Calculated properties

P21/c ZrO2 with N substituting on 3.12% of anion sites, charge-balanced by O vacancies at 1.56% site concentration (lattice-matched to the (001) plane of the polar phase at +2% biaxial strain, in its own lowest-energy orientation, Zr32O61N2 supercell) was studied in DFT-r2SCAN (remark: not checked against measurements), where its relative energy (polar Pca2_1 film = 0) equals -88.1 meV per formula unit. Within r2SCAN+rVV10, the orthorhombic antipolar polymorph of ZrO2 with Pbca symmetry (pinned to the (101) surface mesh of the polar phase at -2% biaxial strain, own lowest-energy film orientation) (remark: not checked against measurements) is found to have a relative energy (polar Pca2_1 film = 0) of -23.2 meV per formula unit. baddeleyite-type (P21/c) HfO2 with 3.12% of O sites left empty and no charge compensation of the vacancies (lattice-matched to the (111) plane of the polar phase at 0% biaxial strain, in its own lowest-energy orientation, Hf32O62 supercell) was studied in HSE06 on r2SCAN+rVV10 geometries (remark: not checked against measurements; the monoclinic phase is strongly distorted), where its relative energy (polar Pca2_1 film = 0) equals 16.0 meV per formula unit. polar orthorhombic (Pca21) HfO2 with Gd on 6.25% of the cation sites and compensating vacancies on 1.56% of the O sites (clamped to the polar phase's (111) plane at +2% biaxial strain, in its own lowest orientation, one quasi-random Hf30Gd2O63 cell) was studied in HSE06 on r2SCAN+rVV10 geometries (remark: not checked against measurements), where its relative energy (polar Pca2_1 film = 0) equals 0.0 meV per formula unit. the tetragonal (P42/nmc) phase of Hf0.5Zr0.5O2 doped with Sr on 3.12% of cation sites, with 1.56% of the O sites vacant for charge compensation (in-plane cell vectors of the polar phase's (111) plane scaled by 0% biaxial strain, own orientation of lowest energy, one special quasi-random Zr16Hf15SrO63 cell) was studied in HSE06 on r2SCAN+rVV10 geometries (remark: the same calculation in r2SCAN+rVV10 missed its lab check), where its relative energy (polar Pca2_1 film = 0) equals 38.8 meV per formula unit. antipolar orthorhombic (Pbca) Hf0.5Zr0.5O2 with uncompensated vacancies on 3.12% of the O sites (clamped to the polar phase's (111) plane at 0% biaxial strain, in its own lowest orientation, one quasi-random Hf16Zr16O62 cell) was studied in r2SCAN+rVV10 (remark: not checked against measurements), where its relative energy (polar Pca2_1 film = 0) equals -18.1 meV per formula unit. the tetragonal (P42/nmc) phase of Hf0.5Zr0.5O2 doped with Sc on 12.5% of cation sites, with 3.12% of the O sites vacant for charge compensation (in-plane cell vectors of the polar phase's (111) plane scaled by 0% biaxial strain, own orientation of lowest energy, one special quasi-random Hf14Zr14Sc4O62 cell) was studied in r2SCAN+rVV10 (remark: this method missed its lab check), where its relative energy (polar Pca2_1 film = 0) equals 5.6 meV per formula unit. Within r2SCAN+rVV10, antipolar orthorhombic (Pbca) Hf0.5Zr0.5O2 doped with 3.12 cat.% Ba, charge-compensated by oxygen vacancies on 1.56% of the O sites (in-plane cell vectors of the polar phase's (111) plane scaled by +3% biaxial strain, own orientation of lowest energy, one special quasi-random Zr16Hf15BaO63 cell) (remark: not checked against measurements) is found to have a relative energy (polar Pca2_1 film = 0) of 2.4 meV per formula unit. antipolar orthorhombic (Pbca) HfO2 with Gd on 12.5% of the cation sites and compensating vacancies on 3.12% of the O sites (clamped to the polar phase's (001) plane at 0% biaxial strain, in its own lowest orientation, one quasi-random Hf28Gd4O62 cell) was studied in HSE06 on r2SCAN+rVV10 geometries (remark: not checked against measurements), where its relative energy (polar Pca2_1 film = 0) equals -0.8 meV per formula unit. Within DFT-r2SCAN, P21/c ZrO2 with 6.25% of the cations replaced by Sr, charge-balanced by O vacancies at 3.12% site concentration (in-plane cell vectors of the polar phase's (001) plane scaled by +2% biaxial strain, own orientation of lowest energy, one special quasi-random Zr30Sr2O62 cell) (remark: not checked against measurements; the monoclinic phase is strongly distorted) is found to have a relative energy (polar Pca2_1 film = 0) of -42.5 meV per formula unit. Within DFT-r2SCAN, antipolar orthorhombic (Pbca) HfO2 doped with 6.25 cat.% Sr, charge-compensated by oxygen vacancies on 3.12% of the O sites (in-plane cell vectors of the polar phase's (001) plane scaled by -2% biaxial strain, own orientation of lowest energy, one special quasi-random Hf30Sr2O62 cell) (remark: not checked against measurements) is found to have a relative energy (polar Pca2_1 film = 0) of -56.2 meV per formula unit. Within HSE06 on r2SCAN+rVV10 geometries, the tetragonal (P42/nmc) phase of HfO2 doped with Sc on 6.25% of cation sites, with 1.56% of the O sites vacant for charge compensation (in-plane cell vectors of the polar phase's (111) plane scaled by -1% biaxial strain, own orientation of lowest energy, one special quasi-random Hf30Sc2O63 cell) (remark: the same calculation in r2SCAN+rVV10 missed its lab check; the tetragonal cell is distorted, and is tetragonal only on average) is found to have a relative energy (polar Pca2_1 film = 0) of 33.4 meV per formula unit. antipolar orthorhombic (Pbca) HfO2 doped with 6.25 cat.% La, charge-compensated by oxygen vacancies on 1.56% of the O sites (in-plane cell vectors of the polar phase's (001) plane scaled by +3% biaxial strain, own orientation of lowest energy, one special quasi-random Hf30La2O63 cell) was studied in DFT-PBEsol (remark: not checked against measurements), where its relative energy (polar Pca2_1 film = 0) equals -21.8 meV per formula unit. Within DFT-r2SCAN, monoclinic (P21/c) ZrO2 with In on 6.25% of the cation sites and compensating vacancies on 1.56% of the O sites (clamped to the polar phase's (001) plane at +2% biaxial strain, in its own lowest orientation, one quasi-random Zr30In2O63 cell) (remark: not checked against measurements) is found to have a relative energy (polar Pca2_1 film = 0) of -78.9 meV per formula unit. Within r2SCAN+rVV10, antipolar orthorhombic (Pbca) Hf0.5Zr0.5O2 with Ga on 12.5% of the cation sites and compensating vacancies on 3.12% of the O sites (clamped to the polar phase's (001) plane at 0% biaxial strain, in its own lowest orientation, one quasi-random Hf14Zr14Ga4O62 cell) (remark: not checked against measurements) is found to have a relative energy (polar Pca2_1 film = 0) of 20.0 meV per formula unit. Within r2SCAN+rVV10, antipolar orthorhombic (Pbca) HfO2 doped with 12.5 cat.% Sc, charge-compensated by oxygen vacancies on 3.12% of the O sites (in-plane cell vectors of the polar phase's (111) plane scaled by +2% biaxial strain, own orientation of lowest energy, one special quasi-random Hf28Sc4O62 cell) (remark: not checked against measurements) is found to have a relative energy (polar Pca2_1 film = 0) of -5.7 meV per formula unit. Within HSE06 on r2SCAN+rVV10 geometries, (La, Nb) co-doped monoclinic HfO2 (P21/c) with 6.25% La and 6.25% Nb on the cation sites (in-plane cell vectors of the polar phase's (001) plane scaled by -2% biaxial strain, own orientation of lowest energy, one special quasi-random Hf28La2Nb2O64 cell) (remark: not checked against measurements) is found to have a relative energy (polar Pca2_1 film = 0) of -34.7 meV per formula unit. Within HSE06 on r2SCAN+rVV10 geometries, Hf0.5Zr0.5O2 (polar orthorhombic Pca2₁) doped with Zn on 3.12% of the cation sublattice and charge-balanced by vacancies on 1.56% of O sites (in-plane cell vectors of the polar phase's (001) plane scaled by +2% biaxial strain, own orientation of lowest energy, one special quasi-random Zr16Hf15ZnO63 cell) (remark: not checked against measurements) is found to have a relative energy (polar Pca2_1 film = 0) of -13.3 meV per formula unit. Within DFT-r2SCAN, baddeleyite-type (P21/c) Hf0.5Zr0.5O2 with 1.56% of O sites left empty and no charge compensation of the vacancies (in-plane cell vectors of the polar phase's (111) plane scaled by -2% biaxial strain, own orientation of lowest energy, one special quasi-random Hf16Zr16O63 cell) (remark: not checked against measurements; the monoclinic phase is strongly distorted) is found to have a relative energy (polar Pca2_1 film = 0) of -1.4 meV per formula unit. Within DFT (LDA), antipolar orthorhombic (Pbca) ZrO2 doped with 6.25 cat.% Er, charge-compensated by oxygen vacancies on 1.56% of the O sites (in-plane cell vectors of the polar phase's (001) plane scaled by 0% biaxial strain, own orientation of lowest energy, one special quasi-random Zr30Er2O63 cell) (remark: not checked against measurements) is found to have a relative energy (polar Pca2_1 film = 0) of -7.8 meV per formula unit. polar orthorhombic (Pca21) Hf0.5Zr0.5O2 with Er on 6.25% of the cation sites and compensating vacancies on 1.56% of the O sites (clamped to the polar phase's (111) plane at +2% biaxial strain, in its own lowest orientation, one quasi-random Hf15Zr15Er2O63 cell) was studied in r2SCAN+rVV10 (remark: not checked against measurements), where its relative energy (polar Pca2_1 film = 0) equals 0.0 meV per formula unit. Within DFT-r2SCAN, N-doped tetragonal (P42/nmc) HfO2 with N on 3.12% of anion sites and charge-compensating O vacancies on 1.56% of O sites (lattice-matched to the (111) plane of the polar phase at 0% biaxial strain, in its own lowest-energy orientation, Hf32O61N2 supercell) (remark: the same calculation in r2SCAN+rVV10 missed its lab check; the tetragonal cell is distorted, and is tetragonal only on average) is found to have a relative energy (polar Pca2_1 film = 0) of 56.7 meV per formula unit. Within DFT-PBEsol, antipolar orthorhombic (Pbca) Hf0.5Zr0.5O2 doped with 6.25 cat.% Sr, charge-compensated by oxygen vacancies on 3.12% of the O sites (in-plane cell vectors of the polar phase's (001) plane scaled by +2% biaxial strain, own orientation of lowest energy, one special quasi-random Hf15Zr15Sr2O62 cell) (remark: not checked against measurements) is found to have a relative energy (polar Pca2_1 film = 0) of -33.8 meV per formula unit. Within DFT-r2SCAN, P21/c ZrO2 with 6.25% of the cations replaced by Lu, charge-balanced by O vacancies at 1.56% site concentration (in-plane cell vectors of the polar phase's (001) plane scaled by 0% biaxial strain, own orientation of lowest energy, one special quasi-random Zr30Lu2O63 cell) (remark: not checked against measurements) is found to have a relative energy (polar Pca2_1 film = 0) of -38.1 meV per formula unit. Within DFT-r2SCAN, Al+Ta co-substituted Hf0.5Zr0.5O2 with the tetragonal P42/nmc structure (cation-site fractions: 6.25% Al, 6.25% Ta) (in-plane cell vectors of the polar phase's (001) plane scaled by 0% biaxial strain, own orientation of lowest energy, one special quasi-random Hf14Zr14Al2Ta2O64 cell) (remark: the same calculation in r2SCAN+rVV10 missed its lab check; the tetragonal cell is distorted, and is tetragonal only on average) is found to have a relative energy (polar Pca2_1 film = 0) of 17.3 meV per formula unit. Within DFT-PBEsol, monoclinic (P21/c) HfO2 with In on 6.25% of the cation sites and compensating vacancies on 1.56% of the O sites (clamped to the polar phase's (001) plane at -2% biaxial strain, in its own lowest orientation, one quasi-random Hf30In2O63 cell) (remark: not checked against measurements) is found to have a relative energy (polar Pca2_1 film = 0) of -48.4 meV per formula unit. Al/Ta co-substituted Pca2₁ ZrO2 (Al on 6.25% of cation sites, Ta on 6.25% of cation sites) (in-plane cell vectors of the polar phase's (001) plane scaled by -2% biaxial strain, own orientation of lowest energy, one special quasi-random Zr28Al2Ta2O64 cell) was studied in DFT (LDA) (remark: not checked against measurements), where its relative energy (polar Pca2_1 film = 0) equals -17.5 meV per formula unit. P21/c ZrO2 with 6.25% of the cations replaced by La, charge-balanced by O vacancies at 1.56% site concentration (in-plane cell vectors of the polar phase's (001) plane scaled by +1% biaxial strain, own orientation of lowest energy, one special quasi-random Zr30La2O63 cell) was studied in DFT-PBEsol (remark: not checked against measurements), where its relative energy (polar Pca2_1 film = 0) equals -26.9 meV per formula unit. P21/c ZrO2 with 6.25% of the cations replaced by Ga, charge-balanced by O vacancies at 1.56% site concentration (in-plane cell vectors of the polar phase's (001) plane scaled by -1% biaxial strain, own orientation of lowest energy, one special quasi-random Zr30Ga2O63 cell) was studied in DFT-r2SCAN (remark: not checked against measurements), where its relative energy (polar Pca2_1 film = 0) equals -33.5 meV per formula unit. Within DFT (LDA), polar orthorhombic (Pca21) ZrO2 with Ce on 12.5% of the cation sites (in-plane cell vectors of the polar phase's (111) plane scaled by 0% biaxial strain, own orientation of lowest energy, one special quasi-random Zr28Ce4O64 cell) (remark: not checked against measurements) is found to have a relative energy (polar Pca2_1 film = 0) of 0.0 meV per formula unit. P21/c HfO2 with 6.25% of the cations replaced by Mg, charge-balanced by O vacancies at 3.12% site concentration (in-plane cell vectors of the polar phase's (111) plane scaled by 0% biaxial strain, own orientation of lowest energy, one special quasi-random Hf30Mg2O62 cell) was studied in HSE06 on r2SCAN+rVV10 geometries (remark: not checked against measurements; the monoclinic phase is strongly distorted), where its relative energy (polar Pca2_1 film = 0) equals 7.7 meV per formula unit. Within DFT-PBEsol, P21/c Hf0.5Zr0.5O2 with 6.25% of the cations replaced by Ba, charge-balanced by O vacancies at 3.12% site concentration (in-plane cell vectors of the polar phase's (111) plane scaled by 0% biaxial strain, own orientation of lowest energy, one special quasi-random Hf15Zr15Ba2O62 cell) (remark: not checked against measurements) is found to have a relative energy (polar Pca2_1 film = 0) of 56.2 meV per formula unit.